Computed values

- K₂TeSe₃ [P2₁/c]: GGA-PBEsol calculated widest gap near the Fermi level 1.676 eV, calculated gap between filled and empty levels 1.676 eV
- Rh₃Ga₄ [R3̄m], neutral Rh monovacancy (V_Rh) (11-fold site), 28-atom cell: mBEEF density of states within about 0.4 eV of the Fermi level 0.387 states/eV per atom
- ScSbO₃ [R3m]: MACE-MPA-0+D3(BJ) (machine-learned potential) volume 14.9 Å³ per atom
- Ca₄PtAu(001) surface [C2/c], 8.2 Å film: r²SCAN density of states within about 0.2 eV of the Fermi level 0.600 states/eV per atom